We ran CCSD(T)//ωB97X-D3(BJ) on the gas-phase electron-impact dissociative ionization e + SiOCl → SiO⁺ + Cl + 2e (remark: not checked against measurements) and found that its thermochemical threshold Eth(0 K) is 13.32 eV.

We ran r2SCAN-D4//ωB97X-D3(BJ) on the gas-phase dissociative ionization e⁻ + Ru(MeCp)(dmpd) → Ru(dmpd)⁺ + MeCp + 2 e⁻ (dmpd: 2,4-dimethylpentadienyl) (remark: not checked against measurements) and found that its thermochemical threshold Eth(0 K) is 10.71 eV.

When electron attachment to an isolated Sb(SH)2 molecule with dissociation into neutral Sb(SH) and the SH⁻ anion is calculated with PBE0-D3(BJ)//ωB97X-D3(BJ) (remark: not checked against measurements), the thermochemical threshold Eth(0 K) is 0.30 eV.

When the gas-phase dissociative electron attachment e⁻ + CrI2 → CrI⁻ + I is calculated with r2SCAN-D4//ωB97X-D3(BJ) (remark: not checked against measurements; a ground state's spin is unsure), the thermochemical threshold Eth(0 K) is 1.09 eV.

When the gas-phase dissociative electron attachment e⁻ + BCl(OMe) → B(OMe) + Cl⁻ is calculated with ωB97M-V//ωB97X-D3(BJ) (remark: not checked against measurements), the thermochemical threshold Eth(0 K) is -0.56 eV.

We ran B2GP-PLYP-D3(BJ)//ωB97X-D3(BJ) on the gas-phase ion-pair formation e⁻ + Zn(NHMe)2 → Zn(NHMe)⁻ + NHMe⁺ (rearranged) + e⁻ (remark: not checked against measurements) and found that its thermochemical threshold Eth(0 K) is 8.00 eV.

When the gas-phase dissociative ionization e⁻ + MgCpBr → MgCp⁺ + Br + 2 e⁻ is calculated with CCSD(T)//ωB97X-D3(BJ) (remark: not checked against measurements), the thermochemical threshold Eth(0 K) is 10.83 eV.

We ran B2GP-PLYP-D3(BJ)//ωB97X-D3(BJ) on the gas-phase dissociative electron attachment e⁻ + SnH(NMe2)2 → SnH(NMe2)⁻ + NMe2 (remark: not checked against measurements) and found that its thermochemical threshold Eth(0 K) is 0.45 eV.